{"formula": "surface-chlorinated monoclinic HfO2(-111) (Cl coverage: 9.2 atoms/nm²)", "case": "reaction Hf* + 4 Cl* + CNCH3(g) → Hf vacancy + HfCl4(CNCH3)(g) at a top Hf atom (originally bonded to 4 O and 3 Cl), in-plane supercell area: 1.31 nm2", "xc": "RPBE//r2SCAN+rVV10", "remark": "not checked against measurements; includes the strain of a crowded layer; may include a rearrangement of the surface", "overall reaction energy per atom removed [eV]": -2.95}
{"formula": "β-PbF2 (111) surface", "case": "reaction Pb* + 2 F* + pyridine(g) → Pb vacancy + PbF2(py)(g) (py = pyridine) at a top Pb atom (originally bonded to 7 F), in-plane supercell area: 1.35 nm2", "xc": "r2SCAN+rVV10", "remark": "not checked against measurements; the vacancy's form may be peculiar to r2SCAN+rVV10", "overall reaction energy per atom removed [eV]": 1.85}
{"formula": "solid AgCl", "sg": "Fm-3m", "case": "etch reaction AgCl(s) + HCOOH(g) → Ag(HCOO)(g) + HCl(g)", "xc": "HSE06-D3(BJ)//r2SCAN+rVV10", "remark": "only r2SCAN+rVV10 has a lab check's verdict", "overall reaction energy per atom removed [eV]": 3.09}
{"formula": "bulk ZrF4", "sg": "C2/c", "case": "etch reaction ZrF4(s) + 4 HNMe2(g) → Zr(NMe2)4(g) + 4 HF(g)", "xc": "r2SCAN+rVV10", "overall reaction energy per atom removed [eV]": 7.51}
{"formula": "fluorinated anatase TiO2(101), with 10.3 F per nm²", "case": "reaction Ti* + 4 F* + 2 HI(g) → Ti vacancy + TiF2I2(g) + 2 HF(g) at a top Ti atom (originally bonded to 4 O and 2 F), 1.16 nm² cell", "xc": "HSE06-D3(BJ)//r2SCAN+rVV10", "remark": "r2SCAN+rVV10 missed its lab check on which materials etch", "overall reaction energy per atom removed [eV]": 4.11}
{"formula": "fluorinated (-111) facet of m-ZrO2 carrying 18.0 F per square nanometre", "case": "reaction Zr* + 4 F* + 3 H2(g) → Zr vacancy + ZrH3F(g) + 3 HF(g) at a top Zr atom (originally bonded to 6 F; already out on the surface, 6.4 Å from its lattice site), with surface reconstruction, 1.33 nm² surface cell", "xc": "r2SCAN+rVV10", "remark": "this method missed its lab check on which materials etch; the surface has many rebuilt forms, and lower ones may exist; the surface is metastable, as it has a lower form", "overall reaction energy per atom removed [eV]": 9.63}
{"formula": "solid ZnCl2", "sg": "Pna21", "case": "etch reaction ZnCl2(s) + H2O(g) → ZnCl(OH)(g) + HCl(g)", "xc": "ωB97M-V//r2SCAN+rVV10", "remark": "only r2SCAN+rVV10 has a lab check's verdict", "overall reaction energy per atom removed [eV]": 2.56}
{"formula": "SnF4(001)", "case": "reaction Sn* + 4 F* + 4 CH3SH(g) → Sn vacancy + Sn(SCH3)4(g) + 4 HF(g) at a top Sn atom (originally bonded to 6 F), 1.65 nm² cell", "xc": "HSE06-D3(BJ)//r2SCAN+rVV10", "remark": "r2SCAN+rVV10 missed its lab check on which materials etch", "overall reaction energy per atom removed [eV]": 2.95}
{"formula": "ScF3(100) at its sixfold site", "case": "reaction Sc* + 3 F* + 3 HI(g) → Sc vacancy + ScI3(g) + 3 HF(g) at a top Sc atom (originally bonded to 6 F), 1.62 nm² cell", "xc": "rev-vdW-DF2//r2SCAN+rVV10", "remark": "r2SCAN+rVV10 missed its lab check on which materials etch; includes a rearrangement of the surface; the vacancy's form may be peculiar to r2SCAN+rVV10", "overall reaction energy per atom removed [eV]": 5.17}
{"formula": "bulk Al2O3", "sg": "R-3c", "case": "etch reaction 1/2 Al2O3(s) + 3 HCl(g) + CH3CN(g) → AlCl3(CH3CN)(g) + 1.5 H2O(g)", "xc": "ωB97M-V//r2SCAN+rVV10", "remark": "only r2SCAN+rVV10 has a lab check's verdict", "overall reaction energy per atom removed [eV]": 0.36}
{"formula": "(11-20) facet of α-AlF3", "case": "reaction Al* + 3 F* + 3 HNMe2(g) → Al vacancy + Al(NMe2)3(g) + 3 HF(g) at a top Al atom (originally bonded to 5 F), in-plane supercell area: 1.39 nm2", "xc": "ωB97M-V//r2SCAN+rVV10", "remark": "r2SCAN+rVV10 missed its lab check on which materials etch", "overall reaction energy per atom removed [eV]": 7.14}
{"formula": "(110)-oriented NiF2 surface", "case": "reaction Ni* + 2 F* + C2H6(g) → Ni vacancy + NiF(C2H5)(g) + HF(g) at a top Ni atom (originally bonded to 5 F), in-plane supercell area: 1.20 nm2", "xc": "HSE06-D3(BJ)//r2SCAN+rVV10", "remark": "r2SCAN+rVV10 missed its lab check on which materials etch; another spin state is close in energy", "overall reaction energy per atom removed [eV]": 6.62}
{"formula": "amorphous ZrF4", "case": "reaction Zr* + 4 F* + HNMe2(g) → Zr vacancy + ZrF3(NMe2)(g) + HF(g) at a top Zr atom (originally bonded to 6 F), 1.39 nm² cell", "xc": "r2SCAN+rVV10", "remark": "this method missed its lab check on which materials etch; one site of one small amorphous model", "overall reaction energy per atom removed [eV]": 4.10}
{"formula": "solid LaCl3", "sg": "P63/m", "case": "etch reaction LaCl3(s) + 2 CH3SH(g) → LaCl(SCH3)2(g) + 2 HCl(g)", "xc": "RPBE//r2SCAN+rVV10", "remark": "only r2SCAN+rVV10 has a lab check's verdict", "overall reaction energy per atom removed [eV]": 3.28}
{"formula": "solid GaF3", "sg": "R-3c", "case": "etch reaction GaF3(s) + 2 Hdmae(g) → GaF(dmae)2(g) + 2 HF(g) (dmae = 2-dimethylaminoethoxide)", "xc": "rev-vdW-DF2//r2SCAN+rVV10", "remark": "only r2SCAN+rVV10 has a lab check's verdict", "overall reaction energy per atom removed [eV]": 0.99}
{"formula": "(111)-oriented SrF2 surface", "case": "reaction Sr* + 2 F* + 2 HNMe2(g) → Sr vacancy + Sr(NMe2)2(g) + 2 HF(g) at a top Sr atom (originally bonded to 7 F), in-plane supercell area: 1.29 nm2", "xc": "HSE06-D3(BJ)//r2SCAN+rVV10", "remark": "r2SCAN+rVV10 missed its lab check on which materials etch", "overall reaction energy per atom removed [eV]": 9.92}